[r2SCAN meta-GGA] Cd₂Hg₃S₃Te₃Zn (Cm, #8): shortest distance between two atoms = 2.322 Å
[DFT (PBE)] AuC₂CoSe₂ (Pc, #7): shortest distance between two atoms = 1.952 Å